BiNaTeSe in R3m (temperature: 900, bands: hse06, carriers: holes, doping: 19) was studied in AMSET without the carriers' screening of phonons (r²SCAN's bands fitted to HSE06's, with spin-orbit coupling), where its AMSET-calculated hole mobility μh at 900 K equals 2 cm² V⁻¹ s⁻¹, its μh (AMSET, 900 K, second-best axis) equals 3 cm² V⁻¹ s⁻¹, its relative contribution of polar optical phonons to hole scattering in the pure crystal at 900 K equals 94 %, its intrinsic hole–polar-phonon scattering rate at 900 K equals 561.5 per ps, its μp from AMSET at 900 K and 10¹⁹ holes/cm³ equals 2 cm² V⁻¹ s⁻¹ and its hole conductivity σp from AMSET (10¹⁹ holes/cm³, 900 K) equals 3 S/cm.

MgAg2GeTe4 in Pc was studied in AMSET without the carriers' screening of phonons (r²SCAN's bands fitted to HSE06's, with spin-orbit coupling), where its AMSET-calculated hole mobility μh at 900 K equals 18 cm² V⁻¹ s⁻¹, its AMSET-calculated p-type power factor maximized over carrier concentration at 900 K equals 14.4 μW/(cm K²), its S (AMSET, p = 10¹⁹ cm⁻³, T = 900 K) equals 436 μV/K, its maximum p-type thermoelectric figure of merit at 900 K (assumed κL) equals 0.91, its μh (AMSET, 900 K, second-best axis) equals 19 cm² V⁻¹ s⁻¹ and its intrinsic hole–polar-phonon scattering rate at 900 K equals 104.5 per ps.

CdSb2O4 in P42/mbc (temperature: 900, bands: hse06, carriers: holes, doping: 19) was studied in AMSET without the carriers' screening of phonons (r²SCAN's bands fitted to HSE06's, with spin-orbit coupling), where its AMSET-calculated hole mobility μh at 900 K equals 1 cm² V⁻¹ s⁻¹, its μh (AMSET, 900 K, second-best axis) equals 1 cm² V⁻¹ s⁻¹, its relative contribution of polar optical phonons to hole scattering in the pure crystal at 900 K equals 98 %, its intrinsic hole–polar-phonon scattering rate at 900 K equals 1066.8 per ps, its μp from AMSET at 900 K and 10¹⁹ holes/cm³ equals 1 cm² V⁻¹ s⁻¹ and its hole conductivity σp from AMSET (10¹⁹ holes/cm³, 900 K) equals 1 S/cm.